Calculated properties

TM gives B4N2PAs (P3m1) (at 12 GPa) a density of states within about 0.2 eV of the Fermi level of 0.092 states/eV per atom.